- BaTaO3 in Pm-3m: PET-OMAD-S (machine-learned potential) cell volume per atom 14 Å³/atom
- ZnCr2Se4 in Fd-3m: SCAN cell volume per atom 21 Å³/atom
- ScInGa2O6 in R3: DFT (PBE) electron effective mass 0.29 m_0
- SnO, 2D slab, +0.8% biaxial strain in its plane: MACE-MPA-0 (machine-learned potential) (remark: without LO-TO splitting) highest optical phonon frequency at Γ 410 cm⁻¹
- AgInCl4 in C2/m, -1.5% biaxial strain in the (100) plane: PBE+D3(BJ) cell volume per atom 25 Å³/atom
- Na2GeO3 in Cmc21: PBE+D3 electron effective mass 0.43 m_0
- Bi4Se3Te3 in C2: DFT (PBE) (remark: doubtful: it includes the strain energy of another functional's geometry) ΔHf -0.2 eV/atom
- Ti3Nb3Al2C4 in P-3m1, -1% biaxial strain in the (0001) plane: DFT (r2SCAN) DOS within ~0.4 eV of EF 0.287 states/eV per atom, E_strained − E_unstrained 3.560 meV/atom, mean in-plane stress σ∥ (positive = tensile) -4.296 GPa